At the HSE06 level, an O vacancy near the interface of HfO2/SiO2 on Si0.75Ge0.25(001) strained to Si (0.3 Å into the Si0.75Ge0.25 from interface 1, the upper (001) face of Si0.75Ge0.25 against SiO2, total charge 0, reaction: Si-Si + NH3 → Si-NH2 + H-Si) (remark: one path at one site in one model; the molecule starts bonded to another atom; not checked against measurements) shows an initial-state energy on the reaction path, measured from the bare neutral site and isolated NH<sub>3</sub> of -1.68 eV.